Calculated properties

Compound; Space group; Theory; Result
Mg1 Sr1; Pm-3m, cubic; r2SCAN; "density 2.51 g/cm³; energy above competing phases 37 meV/atom; cohesive energy 1.80 eV/atom; states at Fermi level 0.89 per eV per atom"
Hf1 Lu1 Rh2; Fm-3m, cubic; r2SCAN; net magnetic moment 0.00 μB per atom